Calculated properties

r²SCAN predicts that the WIr–Ge(100) interface has an interfacial energy per unit area (γ_int) of 1.07 J/m². r²SCAN gives the Sc3RuC4–AlGaAs2(110) interface an interfacial energy per unit area (γ_int) of -0.21 J/m². r2SCAN+rVV10 gives FePt(001) (P4/mmm) with an Ir2P(100) (Fm-3m) overlayer a separation work of 6.52 J/m², a shortest nearest-neighbour distance across the interface of 2.58 Å and a contact potential of 0.71 eV. r2SCAN+rVV10 gives YF3(111) (Pnma) with an InSb(110) (F-43m) overlayer a separation work of 0.48 J/m², a shortest nearest-neighbour distance across the interface of 2.42 Å and an interfacial dipole energy of 0.06 eV. r2SCAN+rVV10 gives BPO4(100) (I-4) with a Se(10-10) (P3121) overlayer a separation work of 0.16 J/m², a shortest nearest-neighbour distance across the interface of 2.90 Å and an interfacial dipole energy of -0.03 eV. HSE06 + spin-orbit coupling predicts that the GaAs–In0.375Ga0.625As0.25P0.75 heterointerface, strained to GaAs (001) has a conduction band step from GaAs to In0.375Ga0.625As0.25P0.75 of 0.089 eV, a valence band step from In0.375Ga0.625As0.25P0.75 to GaAs of 0.304 eV, a calculated Eg(GaAs) of 1.304 eV and a calculated Eg(In0.375Ga0.625As0.25P0.75) of 1.698 eV. r²SCAN gives the Sb–Ga2AsSb(110) interface an interfacial energy per unit area (γ_int) of 0.58 J/m². r2SCAN with HSE06 band edges predicts that the C49-TiSi2–diamond(111) interface (remark: this method failed its lab check) has a ΦBn of 3.90 eV and a ΦBp of 1.39 eV. r2SCAN+rVV10 gives Ni(001) on top of Ru-terminated caesium chloride-type RuSi(111) an interlayer distance at the interface of 1.85 Å. r2SCAN+rVV10 predicts that RbSmS2(10-14) (R-3m) with a NbSe2(0001) (P63/mmc) overlayer (remark: this method failed a lab check: work of separation) has a separation work of 0.41 J/m². r2SCAN+rVV10 predicts that Fd-3m TiW(111) [bcc (111)] on Fm-3m CaF2(111) (remark: this method failed a lab check: work of separation) has a separation work of 0.89 J/m². r²SCAN gives copper interstitial defect at the interface of SiO2 with silicon (001), abrupt model (1.69 × 10¹⁴ atoms per square centimeter) (remark: a nearly equal site gives another shift; energies inside the oxide are probably several eV too high; an idealized interface; this method failed its lab check) an energy of an interstitial in bulk Si relative to the main interface site of -0.10 eV, an energy of an interstitial at the interface relative to the main interface site of 0.00 eV, an energy difference ΔE (O site in the bulk-like region of SiO2 minus main interfacial site) of 1.21 eV and a ΔE (main interface site → interstitial site in bulk SiO2) of 1.79 eV.